Computed values

formula & symmetry & theory & remark & result \\
\hline
KY14Zr7Ni14Si14Cl14 & P-3 & r²SCAN+rVV10 & - & largest {hkl} Wulff area fraction 86 %; equilibrium crystal shape (ECS) flatness 11.66; degree of elongation of the equilibrium particle shape 1 \\
Al₄CdB₇ & P-3m1 & r2SCAN & - & largest {hkl} Wulff area fraction 68 %; equilibrium crystal shape (ECS) flatness 4.99; degree of elongation of the equilibrium particle shape 1 \\
Sc₃₀KSe₄₅ & C2/m & r2SCAN & - & largest {hkl} Wulff area fraction 84 %; equilibrium crystal shape (ECS) flatness 10.56; degree of elongation of the equilibrium particle shape 1.07 \\
Ni2GeO4 & Fd-3m & r²SCAN+U & - & largest {hkl} Wulff area fraction 42 %; equilibrium crystal shape (ECS) flatness 1; degree of elongation of the equilibrium particle shape 1 \\
Hf₃Sc₂GeSe₁₀ & P-1 & r2SCAN & - & largest {hkl} Wulff area fraction 75 %; equilibrium crystal shape (ECS) flatness 7.46; degree of elongation of the equilibrium particle shape 1.02; ΔE_f (5 nm particle) -1.423 eV per atom \\
Ti₂Ba₁₄Cs₂O₁₇ & P4/nmm & r²SCAN+rVV10 & - & largest {hkl} Wulff area fraction 71 %; equilibrium crystal shape (ECS) flatness 4.73; degree of elongation of the equilibrium particle shape 1; Wadell sphericity of the Wulff polyhedron 0.61 \\
InSbTe₃ & Pnma & r²SCAN+rVV10 & - & largest {hkl} Wulff area fraction 50 %; degree of elongation of the equilibrium particle shape 1.27 \\
Al₄AgO₇ & C2/m & r2SCAN & - & largest {hkl} Wulff area fraction 67 %; equilibrium crystal shape (ECS) flatness 3.38 \\
UB₆O₁₂ & R-3 & r2SCAN & with most of the surface rearranged & largest {hkl} Wulff area fraction 81 %; equilibrium crystal shape (ECS) flatness 9.8; degree of elongation of the equilibrium particle shape 1 \\
Zr₃C₂Te & P6₃/mmc & r2SCAN & - & largest {hkl} Wulff area fraction 44 %; degree of elongation of the equilibrium particle shape 1; Wadell sphericity of the Wulff polyhedron 0.87; ΔE_f (5 nm particle) -0.838 eV per atom \\
SnHgCu₂Te₂S₂ & C2 & r²SCAN+rVV10 & 27% if the elements aren't told apart & largest {hkl} Wulff area fraction 19 % \\
Sc₂RbB₂O₂ & P-3m1 & r2SCAN & - & largest {hkl} Wulff area fraction 73 %; degree of elongation of the equilibrium particle shape 1; Wadell sphericity of the Wulff polyhedron 0.53 \\
Gd₄PbSe₃ & I4/mmm & r²SCAN+rVV10 & 100% if the elements aren't told apart & largest {hkl} Wulff area fraction 68 % \\
KSc4Zr4Nb2C9F2 & R-3m & r²SCAN+rVV10 & - & largest {hkl} Wulff area fraction 60 %; ΔE_f (5 nm particle) -1.096 eV per atom; Wadell sphericity of the Wulff polyhedron 0.65 \\
Ta₅ZrC₆ & C2/m & r2SCAN & 100% if the elements aren't told apart & largest {hkl} Wulff area fraction 67 % \\
CsLiNi12Sb2O18 & P1 & r²SCAN+U & - & largest {hkl} Wulff area fraction 66 % \\